Within r²SCAN, orthorhombic ReNb<sub>11</sub>Si<sub>24</sub> (C222) is found to have a ΔH<sub>f</sub> of -0.51 eV/atom.